Within SevenNet-l3i5 (machine-learned potential), Ge3PdPt3Si (#6) (biaxial ε∥ = +0.8%, (010) plane) is found to have a total energy per atom referenced to zero strain of 0.656 meV atom⁻¹ and an average in-plane stress (σxx + σyy)/2 (tensile > 0) of 0.815 GPa.